| compound | system | functional | remark | ⁷¹Ga quadrupole coupling constant (C_Q) [MHz] |
|---|---|---|---|---|
| amorphous GaZnO_x (Ga/Zn = 1/2) | Ga atom (bonded to 4 O; to 5 O without the defect; 2.30 Å from the defect) at an O vacancy (charge +2; the missing O was bonded to 1 Ga and 3 Zn; nearest metals Zn at 2.1 Å, Ga at 2.3 Å, Zn at 2.5 Å, Zn at 2.7 Å and Zn at 2.9 Å) | HSE06 on r2SCAN geometries | such values missed their lab check; a learned potential made the glass; includes a lasting rearrangement of the glass | 28.3 |